Calculated properties

## C40 NbSi2 (P6222), averaged over orientations, single crystal with fully diffuse surfaces
RPBE + a Boltzmann size-effect model results
remark: not checked against measurements; its bulk resistivity comes from a calculation that missed its lab check
thin-film resistivity at 295 K (5 nm thick): 58.9 μΩ cm
thin-film resistivity at 295 K (10 nm thick): 48.0 μΩ cm
thin-film resistivity at 295 K (20 nm thick): 42.4 μΩ cm
thin-film resistivity at 295 K (50 nm thick): 39.1 μΩ cm

## TaReSi (Ima2, no. 46), r2SCAN-relaxed structure, c < a < b
r2SCAN + SOC + Boltzmann transport with a constant mean free path results
remark: not checked against measurements
transverse orbital magnetoresistance Δρ/ρ (averaged over three axes, with field times mean free path at 100 T nm): 1.7 %
transverse orbital magnetoresistance Δρ/ρ (averaged over three axes, with field times mean free path at 1000 T nm): 57 %
longitudinal orbital magnetoresistance Δρ/ρ (averaged over three axes, with field times mean free path at 100 T nm): 0.47 %
longitudinal orbital magnetoresistance Δρ/ρ (averaged over three axes, with field times mean free path at 1000 T nm): 10 %

## atomic chlorine adsorbed on rhodium (111) with silicon preadsorbed at 15.9 atoms/nm², lateral cell area: 1.01 nm²
rev-vdW-DF2 results
net Bader charge on the adsorbate: -0.71 e
work function change on adsorption: 0.01 eV
highest harmonic wavenumber of the adsorbate: 297 cm-1

## Si(100)-(2×1), with one H on each dimer atom, etch step (*Si)2(*SiH)SiH + CF2(g) → (*Si)(*SiH)SiH-CF2-*Si (CF2 inserting into the Si-Si back bond), 1.18 nm² cell
ωB97M-V//r2SCAN+rVV10 results
remark: r2SCAN+rVV10 missed its lab check on barriers
activation barrier (from the adsorbed state): 0.69 eV
transition-state energy (relative to the separated reactants): 0.47 eV
reverse barrier: 2.16 eV
overall barrier (largest rise from any state to a later one): 0.69 eV

## single Cr atom on free-standing ML 1H-WS2 with an in-plane S divacancy, both vacancies in the top face at adjacent sites, adsorption geometry, approach from the underside
r2SCAN+rVV10 results
Bader charge of Cr: 0.92 e
Hirshfeld moment of Cr: 4.33 μB
net spin moment: 4 μB
shortest Cr-S distance: 2.37 Å
shortest Cr-W distance: 2.97 Å

## H2SO4-mediated hydrolytic B-O cleavage of B(OH)2-OSi(OH)3 (a cluster representing borosilicate glass) in water, associative mechanism, not the lowest pathway located, 3 additional explicit waters, preformed etchant complex at 1 mol/L
PBE0-D3(BJ)/SMD//B3LYP-D4 results
remark: this method missed its lab check
Gibbs energy barrier at 25 °C (largest rise from the reactants or any minimum reached first): 55.5 kJ/mol

## electron-induced dipolar dissociation (DD) of an isolated TaF molecule into Ta⁺ and F⁻
r2SCAN-D4//ωB97X-D3(BJ) results
remark: not checked against measurements; an atom's spin-orbit lowering may be too small
thermochemical threshold energy at 0 K: 9.99 eV

## bcc Mo(110) under a thin melt-quenched Ta layer, layer areal density 28 atoms/nm², average of 2 samples, 112 Å² in-plane cell
LAK + Boltzmann transport results
remark: the same calculation in r2SCAN missed its lab check; a learned potential made the layer; so thin a layer can crystallize, which makes the result depend on the cell; the samples are probably one ordered structure
diffuseness 1 - p of electron scattering (share of drift momentum lost, 0 if specular): 0.089
added resistivity times thickness per surface of a thick film (averaged over current directions): 0.97 μΩ cm nm
added resistivity times thickness per surface of a thick film (current along [001]): 1.20 μΩ cm nm
added resistivity times thickness per surface of a thick film (current along [1-10]): 0.74 μΩ cm nm

## interstitial H at the coincidence interface of Al3Sc(111) with two sheets of graphene, 0.87 nm² per solute atom, 3:16 coincidence of surface unit cells, 30° in-plane rotation, strain in graphene of 1.8% and 1.8%
RPBE+D4 results
remark: the same calculation in r2SCAN missed its lab check; an idealized interface, with no sites tried inside the graphene
Rice-Wang change in the work of separation per solute atom (negative if embrittling) (solute on the Al3Sc fracture surface): 0.00 eV

## amorphous InGaZnO4, O atom (bonded to 2 In, 1 Ga and 1 Zn; 2.88 Å from the defect) at an O vacancy (charge 0; the missing O was bonded to 3 In and 1 Ga; nearest metals Ga at 1.8 Å, In at 2.0 Å, In at 2.3 Å, In at 2.6 Å and Ga at 3.6 Å)
r2SCAN results
remark: such values missed their lab check; a learned potential made the glass; it may ionize in a larger cell
quadrupole coupling C_Q of ¹⁷O: 4.33 MHz
field-gradient asymmetry η: 0.57

## gaseous SiCl3N(C(CH3)(NCH(CH3)2))(CH(CH3)2)
PBE0-D3(BJ) results
Si-N distance: 1.80 Å
shortest Si-Cl distance: 2.070 Å
longest Si-Cl distance: 2.13 Å

## dissociation of Al(N(CH3)2)3I* into Al(N(CH3)2)3* and I* on Al/Sc-terminated Al3Sc(111)
optB88-vdW//rev-vdW-DF2 results
remark: this method puts whole depositions too far uphill
reaction energy (each species adsorbed separately): -0.24 eV